DFT results

formula  symmetry  method  result
orthorhombic YNi2Ga5  Immm  DFT-r2SCAN  zz component of the Y electric-field-gradient tensor in its principal axis system 7.32 ×10²¹ V/m²; Y-site field-gradient asymmetry parameter 0.09; zz component of the Ni electric-field-gradient tensor in its principal axis system 0.70 ×10²¹ V/m²; Ni-site field-gradient asymmetry parameter 0.60; unsigned quadrupole coupling constant (QCC) of Ni 2.73 MHz; highest Ni NQR frequency 1.45 MHz
triclinic Au5Zn5Ga2  P-1  DFT-r2SCAN  zz component of the Ga electric-field-gradient tensor in its principal axis system -3.78 ×10²¹ V/m²; Ga-site field-gradient asymmetry parameter 0.87; unsigned quadrupole coupling constant (QCC) of Ga 15.6 MHz; highest Ga NQR frequency 8.75 MHz
orthorhombic La2Pd2Si  Immm  DFT-r2SCAN  zz component of the La electric-field-gradient tensor in its principal axis system 8.16 ×10²¹ V/m²; La-site field-gradient asymmetry parameter 0.37; unsigned quadrupole coupling constant (QCC) of La 40.7 MHz; highest La NQR frequency 8.59 MHz; zz component of the Pd electric-field-gradient tensor in its principal axis system 21.1 ×10²¹ V/m²; Pd-site field-gradient asymmetry parameter 0.07
trigonal Rb2Pb2Si2O7  P-3m1  DFT-r2SCAN  zz component of the Si electric-field-gradient tensor in its principal axis system 3.27 ×10²¹ V/m²; Si-site field-gradient asymmetry parameter 0.00
hexagonal SrYPd4In2  P-6m2  DFT-r2SCAN  zz component of the Sr electric-field-gradient tensor in its principal axis system -6.54 ×10²¹ V/m²; Sr-site field-gradient asymmetry parameter 0.00; unsigned quadrupole coupling constant (QCC) of Sr 48.2 MHz; highest Sr NQR frequency 8.03 MHz; zz component of the Y electric-field-gradient tensor in its principal axis system -5.08 ×10²¹ V/m²; Y-site field-gradient asymmetry parameter 0.00
trigonal Rb3KLi2Bi2  P3m1  r2SCAN+rVV10  zz component of the K electric-field-gradient tensor in its principal axis system 0.083 ×10²¹ V/m²; K-site field-gradient asymmetry parameter 0.00; unsigned quadrupole coupling constant (QCC) of K 0.121 MHz; highest K NQR frequency 0.060 MHz
Sr3Pd20Si6  Fm-3m  DFT-r2SCAN  zz component of the Si electric-field-gradient tensor in its principal axis system 1.56 ×10²¹ V/m²; Si-site field-gradient asymmetry parameter 0.00
Sr2Cu3GaGe4  P-4m2  DFT-r2SCAN  zz component of the Sr electric-field-gradient tensor in its principal axis system 2.78 ×10²¹ V/m²; Sr-site field-gradient asymmetry parameter 0.67; unsigned quadrupole coupling constant (QCC) of Sr 20.5 MHz; highest Sr NQR frequency 3.29 MHz; zz component of the Ga electric-field-gradient tensor in its principal axis system -3.56 ×10²¹ V/m²; Ga-site field-gradient asymmetry parameter 0.00
cubic MnSnF6  Fm-3m  r2SCAN+U  zz component of the F electric-field-gradient tensor in its principal axis system 14.3 ×10²¹ V/m²; F-site field-gradient asymmetry parameter 0.00
sodalite-type Ca4Al6O12S  I-43m  DFT-r2SCAN  zz component of the Ca electric-field-gradient tensor in its principal axis system -0.36 ×10²¹ V/m²; Ca-site field-gradient asymmetry parameter 0.00; unsigned quadrupole coupling constant (QCC) of Ca 0.354 MHz; highest Ca NQR frequency 0.076 MHz; zz component of the Al electric-field-gradient tensor in its principal axis system 0.74 ×10²¹ V/m²; Al-site field-gradient asymmetry parameter 0.00
tetragonal BaMg9Au2  I4_1/amd  DFT-r2SCAN  zz component of the Ba electric-field-gradient tensor in its principal axis system -2.25 ×10²¹ V/m²; Ba-site field-gradient asymmetry parameter 0.00; unsigned quadrupole coupling constant (QCC) of Ba 12.9 MHz; highest Ba NQR frequency 6.43 MHz
tetragonal La2Pt4AlGe3  P-4m2  DFT-r2SCAN  zz component of the La electric-field-gradient tensor in its principal axis system 4.27 ×10²¹ V/m²; La-site field-gradient asymmetry parameter 0.82; unsigned quadrupole coupling constant (QCC) of La 21.3 MHz; highest La NQR frequency 4.23 MHz; zz component of the Al electric-field-gradient tensor in its principal axis system -1.50 ×10²¹ V/m²; Al-site field-gradient asymmetry parameter 0.00
pyrochlore Pb2Ir2O7  -  DFT-r2SCAN  zz component of the Pb electric-field-gradient tensor in its principal axis system -26.0 ×10²¹ V/m²; Pb-site field-gradient asymmetry parameter 0.00
tetragonal V2CoPt  P4/mmm  DFT-r2SCAN  zz component of the V electric-field-gradient tensor in its principal axis system 1.79 ×10²¹ V/m²; V-site field-gradient asymmetry parameter 0.69; unsigned quadrupole coupling constant (QCC) of V 2.25 MHz; highest V NQR frequency 0.458 MHz; zz component of the Co electric-field-gradient tensor in its principal axis system 1.63 ×10²¹ V/m²; Co-site field-gradient asymmetry parameter 0.00
tetragonal Rb2CaEuBi2  P-4m2  r2SCAN+rVV10  zz component of the Bi electric-field-gradient tensor in its principal axis system -15.5 ×10²¹ V/m²; Bi-site field-gradient asymmetry parameter 0.34; unsigned quadrupole coupling constant (QCC) of Bi 158 MHz; highest Bi NQR frequency 26.2 MHz
orthorhombic La2ZnSi  Imm2  DFT-r2SCAN  zz component of the Zn electric-field-gradient tensor in its principal axis system -1.03 ×10²¹ V/m²; Zn-site field-gradient asymmetry parameter 0.37; unsigned quadrupole coupling constant (QCC) of Zn 3.05 MHz; highest Zn NQR frequency 0.891 MHz; zz component of the Si electric-field-gradient tensor in its principal axis system -2.23 ×10²¹ V/m²; Si-site field-gradient asymmetry parameter 0.82
rhombohedral K2SrCdI6  R3  r2SCAN+rVV10  zz component of the Sr electric-field-gradient tensor in its principal axis system 0.69 ×10²¹ V/m²; Sr-site field-gradient asymmetry parameter 0.00; unsigned quadrupole coupling constant (QCC) of Sr 5.10 MHz; highest Sr NQR frequency 0.850 MHz; zz component of the Cd electric-field-gradient tensor in its principal axis system 0.34 ×10²¹ V/m²; Cd-site field-gradient asymmetry parameter 0.00
orthorhombic Ca2MnGaSe5  Cmc2_1  DFT-r2SCAN  zz component of the Mn electric-field-gradient tensor in its principal axis system 1.19 ×10²¹ V/m²; Mn-site field-gradient asymmetry parameter 0.15; unsigned quadrupole coupling constant (QCC) of Mn 9.52 MHz; highest Mn NQR frequency 2.84 MHz; zz component of the Ga electric-field-gradient tensor in its principal axis system -3.84 ×10²¹ V/m²; Ga-site field-gradient asymmetry parameter 0.37
tetragonal Zr3TiZn2  P4/mmm  DFT-r2SCAN  zz component of the Ti electric-field-gradient tensor in its principal axis system 3.01 ×10²¹ V/m²; Ti-site field-gradient asymmetry parameter 0.00; unsigned quadrupole coupling constant (QCC) of Ti 18.0 MHz; highest Ti NQR frequency 3.85 MHz; zz component of the Zn electric-field-gradient tensor in its principal axis system -1.30 ×10²¹ V/m²; Zn-site field-gradient asymmetry parameter 0.00
Ni2Pt8Ge  C2/m  DFT-r2SCAN  zz component of the Ni electric-field-gradient tensor in its principal axis system 3.18 ×10²¹ V/m²; Ni-site field-gradient asymmetry parameter 0.82; unsigned quadrupole coupling constant (QCC) of Ni 12.4 MHz; highest Ni NQR frequency 6.89 MHz; zz component of the Ge electric-field-gradient tensor in its principal axis system -6.07 ×10²¹ V/m²; Ge-site field-gradient asymmetry parameter 0.93
Nb2NiIr5  Amm2  DFT-r2SCAN  zz component of the Ni electric-field-gradient tensor in its principal axis system 0.34 ×10²¹ V/m²; Ni-site field-gradient asymmetry parameter 0.52; unsigned quadrupole coupling constant (QCC) of Ni 1.35 MHz; highest Ni NQR frequency 0.702 MHz
tetragonal CaAg12  I4/mmm  DFT-r2SCAN  zz component of the Ca electric-field-gradient tensor in its principal axis system -0.04 ×10²¹ V/m²; Ca-site field-gradient asymmetry parameter 0.00; unsigned quadrupole coupling constant (QCC) of Ca 0.040 MHz; highest Ca NQR frequency 0.008 MHz
orthorhombic Ba2Sr6MnTi7O24  Cmm2  r2SCAN+U  zz component of the Ba electric-field-gradient tensor in its principal axis system 1.68 ×10²¹ V/m²; Ba-site field-gradient asymmetry parameter 0.60; unsigned quadrupole coupling constant (QCC) of Ba 9.59 MHz; highest Ba NQR frequency 5.08 MHz; zz component of the Mn electric-field-gradient tensor in its principal axis system -0.22 ×10²¹ V/m²; Mn-site field-gradient asymmetry parameter 0.71
ScCo4Ga8  I4/mmm  DFT-r2SCAN  zz component of the Sc electric-field-gradient tensor in its principal axis system 2.67 ×10²¹ V/m²; Sc-site field-gradient asymmetry parameter 0.00; unsigned quadrupole coupling constant (QCC) of Sc 14.2 MHz; highest Sc NQR frequency 3.04 MHz; zz component of the Co electric-field-gradient tensor in its principal axis system 0.65 ×10²¹ V/m²; Co-site field-gradient asymmetry parameter 0.17
tetragonal Ti4IrSb2  I4/mcm  DFT-r2SCAN  zz component of the Ti electric-field-gradient tensor in its principal axis system 2.69 ×10²¹ V/m²; Ti-site field-gradient asymmetry parameter 0.50; unsigned quadrupole coupling constant (QCC) of Ti 16.1 MHz; highest Ti NQR frequency 3.36 MHz; zz component of the Sb electric-field-gradient tensor in its principal axis system 10.6 ×10²¹ V/m²; Sb-site field-gradient asymmetry parameter 0.35
TaCo  P63/mmc  DFT-r2SCAN  zz component of the Co electric-field-gradient tensor in its principal axis system -1.96 ×10²¹ V/m²; Co-site field-gradient asymmetry parameter 0.36; unsigned quadrupole coupling constant (QCC) of Co 19.9 MHz; highest Co NQR frequency 4.21 MHz
tetragonal Pt4AuZn  P4/mmm  DFT-r2SCAN  zz component of the Zn electric-field-gradient tensor in its principal axis system -2.82 ×10²¹ V/m²; Zn-site field-gradient asymmetry parameter 0.00; unsigned quadrupole coupling constant (QCC) of Zn 8.32 MHz; highest Zn NQR frequency 2.50 MHz
orthorhombic K2P2S6  Immm  r2SCAN+rVV10  zz component of the K electric-field-gradient tensor in its principal axis system 0.95 ×10²¹ V/m²; K-site field-gradient asymmetry parameter 0.46; unsigned quadrupole coupling constant (QCC) of K 1.38 MHz; highest K NQR frequency 0.716 MHz; zz component of the P electric-field-gradient tensor in its principal axis system -4.94 ×10²¹ V/m²; P-site field-gradient asymmetry parameter 0.50
CsNa2Cu3As2  R-3m  DFT-r2SCAN  zz component of the As electric-field-gradient tensor in its principal axis system 1.85 ×10²¹ V/m²; As-site field-gradient asymmetry parameter 0.00; unsigned quadrupole coupling constant (QCC) of As 13.9 MHz; highest As NQR frequency 6.96 MHz
triclinic C22H24N2O8  P-1  r2SCAN+rVV10  zz component of the N electric-field-gradient tensor in its principal axis system -8.22 ×10²¹ V/m²; N-site field-gradient asymmetry parameter 0.30; unsigned quadrupole coupling constant (QCC) of N 4.06 MHz; highest N NQR frequency 3.35 MHz
orthorhombic RbBaTaS4  Pnma  r2SCAN+rVV10  zz component of the Rb electric-field-gradient tensor in its principal axis system 1.64 ×10²¹ V/m²; Rb-site field-gradient asymmetry parameter 0.18; unsigned quadrupole coupling constant (QCC) of Rb 5.28 MHz; highest Rb NQR frequency 2.65 MHz; zz component of the Ba electric-field-gradient tensor in its principal axis system 7.38 ×10²¹ V/m²; Ba-site field-gradient asymmetry parameter 0.94
ScCu2Zn2Ga2  C2/m  DFT-r2SCAN  zz component of the Ga electric-field-gradient tensor in its principal axis system 3.23 ×10²¹ V/m²; Ga-site field-gradient asymmetry parameter 0.29; unsigned quadrupole coupling constant (QCC) of Ga 13.3 MHz; highest Ga NQR frequency 6.76 MHz